First-principles data

Within r²SCAN, HfZrBi in I4mm, #107 is found to have a total magnetic moment per atom of 0.00 μB/atom.
Within r²SCAN, VPd₅Cu₄ in Pmma, #51 is found to have a total magnetic moment per atom of 0.00 μB/atom.
Within r²SCAN, CoRh₂Ga₃ in P4/mmm, #123 is found to have a total magnetic moment per atom of 0.00 μB/atom.
Li₂EuGeSe₃S in Cm, #8 was studied in r²SCAN, where its total magnetic moment per atom equals 0.00 μB/atom.
Ba3Ti4O9 in C2 was studied in r2SCAN+U, where its total magnetic moment per atom equals 0.00 μB/atom.
TiMn2Al5 in I4/mmm was studied in r²SCAN, where its total magnetic moment per atom equals 0.69 μB/atom.
Within r²SCAN, MnRhGe in Pnma, #62 is found to have a total magnetic moment per atom of 1.31 μB/atom.
TaMoS₄ in Cmm2, #35 was studied in r2SCAN+rVV10, where its total magnetic moment per atom equals 0.00 μB/atom.
Ca₃Pa₂PuN₆ in C2/m, #12 was studied in r²SCAN, where its total magnetic moment per atom equals 0.00 μB/atom.
CaFeAl₄ in Pmma, #51 was studied in r²SCAN, where its total magnetic moment per atom equals 0.00 μB/atom.
Within r²SCAN, LaAg₂PuO₂Te₂ in P4mm, #99 is found to have a total magnetic moment per atom of 0.00 μB/atom.
Within r2SCAN+rVV10, KReH₂Br₈ in P1̄, #2 is found to have a total magnetic moment per atom of 0.17 μB/atom.
Rb3VOF5 in I4mm was studied in r2SCAN+U, where its total magnetic moment per atom equals 0.10 μB/atom.
Within r2SCAN+U, NaMnBO3 in C2/c is found to have a total magnetic moment per atom of 0.00 μB/atom.
Ti₂V₃Co in R3̄m, #166 was studied in r²SCAN, where its total magnetic moment per atom equals 0.00 μB/atom.
Within r2SCAN+U, CuZn₂F₆ in P4₂/mnm, #136 is found to have a total magnetic moment per atom of 0.00 μB/atom.
CdMnO₃ in R3̄, #148 was studied in r2SCAN+U, where its total magnetic moment per atom equals 0.60 μB/atom.
Ag₂NbVS₄ in P6̄m2, #187 was studied in r²SCAN, where its total magnetic moment per atom equals 0.00 μB/atom.
Cs₄Mn₃SnBr₁₂ in Im3̄m, #229 was studied in r2SCAN+U+rVV10, where its total magnetic moment per atom equals 0.00 μB/atom.
Ce₂BiSbTe₂ in P4̄m2, #115 was studied in r2SCAN+rVV10, where its total magnetic moment per atom equals 0.00 μB/atom.
Ra₃Tc₂O₇ in I4/mmm, #139 was studied in r²SCAN, where its total magnetic moment per atom equals 0.00 μB/atom.
USbS4 in C2/m was studied in r2SCAN+rVV10, where its total magnetic moment per atom equals 0.00 μB/atom.
Ti₆Fe₅Ir in Immm, #71 was studied in r²SCAN, where its total magnetic moment per atom equals 0.11 μB/atom.
Sr4Fe4O11 in Pnnm was studied in r2SCAN+U, where its total magnetic moment per atom equals 0.00 μB/atom.
Within r2SCAN+rVV10, Tl2UBr8 in C2/m is found to have a total magnetic moment per atom of 0.00 μB/atom.
weberite Na₂MnCrF₇ was studied in r2SCAN+U, where its total magnetic moment per atom equals 0.18 μB/atom.
Within r2SCAN+U, Pu2Br3F2 in C2/m is found to have a total magnetic moment per atom of 1.57 μB/atom.
UTe₂Br₂ in P1̄, #2 was studied in r2SCAN+rVV10, where its total magnetic moment per atom equals 0.00 μB/atom.
Within r²SCAN, Ra₂ScIrO₆ in Fm3̄m, #225 is found to have a total magnetic moment per atom of 0.20 μB/atom.
Within r2SCAN+U+rVV10, ZnMn2Br6 in C2/c is found to have a total magnetic moment per atom of 0.00 μB/atom.
Sr₄TiRuO₈ in Cmmm, #65 was studied in r²SCAN, where its total magnetic moment per atom equals 0.00 μB/atom.
Pa2NpO6 in P-3m1 was studied in r2SCAN+U, where its total magnetic moment per atom equals 0.56 μB/atom.